Calculated properties

## PtLaP (P-6m2, no. 187), (11-22) surface
r2SCAN results
work function: 3.31 eV

## Sc5C2N2 (R-3m, no. 166), (0001) surface
r2SCAN+rVV10 results
work function: 4.03 eV

## Cu2NS4 (P2/m), (001) surface
r2SCAN+rVV10 results
work function: 4.15 eV

## SnCuZr (P63/mmc, no. 194), (11-24) surface
r2SCAN results
work function: 4.14 eV

## Rh5CuIn6 (P-3m1), (0001) surface
r2SCAN+rVV10 results
work function: 4.25 eV

## TaTi3N2 (Cmcm, no. 63), (100) surface
r2SCAN results
work function: 3.56 eV

## ZrCr4N5 (C2/m, no. 12), (31-2) surface
r2SCAN results
work function: 3.52 eV

## AlCuLa2O6 (P21/c, no. 14), (121) surface
r2SCAN results
work function: 5.87 eV

## Tl6Zr5C4 (P-3m1, no. 164), (0001) surface
r2SCAN results
work function: 3.09 eV

## Cu2BaP4 (Fddd, no. 70), (013) surface
r2SCAN results
work function: 3.63 eV

## In2Pt2Sc (Pmmn, no. 59), (113) surface
r2SCAN results
work function: 4.14 eV

## Hf2N2Te (I4/mmm, no. 139), (001) surface
PBEsol results
work function: 4.74 eV